{"compound": "Heusler TiCo2Al", "space_group": "Fm-3m, no. 225", "method": "DFT-PBEsol", "total magnetic moment per atom [μB per atom]": 0.2, "observed": "saturation moment per atom 0.185 μB (L2_1 Heusler)"}
{"compound": "ScAsTe", "space_group": "P4/nmm, no. 129", "system": "germanium dopant on an arsenic site (Ge(As)), site fraction 1/8", "method": "DFT-r2SCAN", "a-axis length [Å]": 3.904, "unit-cell parameter c [Å]": 8.780, "average distance from the dopant site to its 8 nearest neighbors [Å]": 2.846, "relative change in volume per atom [%]": -0.256}
{"compound": "Ba2Al", "space_group": "I4/mmm, no. 139", "system": "lead dopant on an aluminum site (Pb(Al)), site fraction 1/9", "method": "DFT-PBEsol", "energy of substitution [eV]": -0.9}
{"compound": "Li2TlAlSe4", "space_group": "I-4", "system": "neutral Se vacancy, 32-atom cell, from the pure elements", "method": "r2SCAN+D4", "formation energy E_f [eV]": 2.1}